Computed values

compound & space group & functional & me* [m0] \\
\hline
Au2AgBr3 & Cmme & DFT-r2SCAN & 0.50 \\